r2SCAN meta-GGA gives trigonal ordered Hf2BiSb0.5P0.5 (space group P-3m1) a calculated bandgap energy of 0.00 eV. r2SCAN+rVV10 gives KTbIn2Cl6 (space group R3) (remark: 4f levels left out) a calculated bandgap energy of 3.72 eV. HSE06 hybrid DFT predicts that cubic CsRbMnF6 (space group F-43m) has a calculated bandgap energy of 5.58 eV. r2SCAN+rVV10 gives triclinic C9H14N2O2 (space group P-1) a calculated bandgap energy of 4.67 eV. HSE06 hybrid DFT gives monoclinic SrPt(PO4)2 (space group C2/m) a calculated bandgap energy of 3.43 eV. r2SCAN+rVV10 predicts that tetragonal ordered Cs0.5Rb0.5Br (space group P4/mmm) has a calculated bandgap energy of 4.74 eV. HSE06 hybrid DFT predicts that La6MoO12 (space group R-3) has a calculated bandgap energy of 3.72 eV. r2SCAN meta-GGA gives triclinic KH3As4O12 (space group P1) a calculated bandgap energy of 3.89 eV.